| Crystal | Symmetry | Theory | Remark | Top optical phonon [cm-1] |
|---|---|---|---|---|
| SnGe3Si8 | #156 | PET-OMAD-S (machine-learned potential) | without LO-TO splitting | 476 |